Computed values

* bare Mo(110) surface versus an amorphous Si₃N₄ surface with 4.3 NH₂ per nm² and 4.3 NH per nm², initial uptake of bis(tert-butylimido)bis(dimethylamido)molybdenum after the inhibitor acetic acid (100 Pa; a full layer wherever it stays), precursor partial pressure 10 Pa: transition-state theory on r2SCAN+rVV10 (no better than guessing on published processes) (remark: this method missed its lab check on sticking probabilities; first steps on ideal surfaces, not a film's selectivity; one patch of a glass that a learned potential made; the slab has a lower form; this approach missed its lab check on selectivity; uptake on Si3N4 is rough) base-10 logarithm of the uptake rate on Mo(110) relative to Si₃N₄ at 150 °C 8.5